Simulation summary

1. rutile TiO2 (P42/mnm), Ga on Ti's site next to interstitial H, charge 0, C1 symmetry, local vibrational mode: the highest of 2, mainly a stretch of O-H: r²SCAN (remark: the perfect host has unstable modes in r2SCAN; the neighbours' giving way would lower it by roughly 1%) anharmonic fundamental wavenumber (along this mode alone) 3337 cm-1, anharmonic first-overtone wavenumber 6453 cm-1, anharmonic fundamental wavenumber (with D in place of H) 2469 cm-1, anharmonic H/D wavenumber ratio 1.351, anharmonic change of the wavenumber (from the harmonic one) -5.7 %
2. zinc-blende gallium(III) arsenide, silicon substituting for gallium paired with nitrogen substituting for arsenic (SiGa–NAs), charge 0, spin 1/2, about Cs symmetry, nucleus: Si with 1 N at 1.83 Å and 3 As at 2.45 to 2.46 Å, part of the defect and with the most spin: DD-PBE0 on HSE06 geometries (remark: this charge is never the stable one; probably depends on the cell's size) net spin on the atom (in its Voronoi cell) 0.086 electrons
3. Br/Si(100)-(2×1) (two Br per dimer, one on each atom), one impact of a neutral 5 eV F atom, θ_i = 0°, b = 0.93 Å from Br at +2.1 Å and 0.70 Å from Si at 0 Å relative to the top, T_slab = 0 K, depth positive below the host's top atom and negative above: r2SCAN molecular dynamics (remark: one trajectory, not a mean) kinetic energy of the projectile (at 1.2 fs) 5.46 eV, kinetic energy of the projectile (at 9.6 fs) 5.56 eV, kinetic energy of the projectile (at 18 fs) 5.72 eV, kinetic energy of the projectile (at 26.4 fs) 4.34 eV, kinetic energy of the projectile (at 30.9 fs) 2.34 eV, kinetic energy of the projectile (at 38.3 fs) 3.08 eV
4. a-InGaZnO4 surface at a coverage of 6.9 OH/nm², band of the antisymmetric deformation of CH3 bonded to Ga (2 modes per cell) at the reacting site after the step O-GaMe2* + H2O → O-GaMe(OH)* + CH4 (earlier: GaMe3 binds at O-H and loses Me as CH4), supercell cross-section 1.2 nm²: GGA-PBEsol (remark: not checked against measurements; one small patch, and a learned potential made the glass; the product may have lower forms) infrared intensity (per cell, field normal to the surface) 0.2 km/mol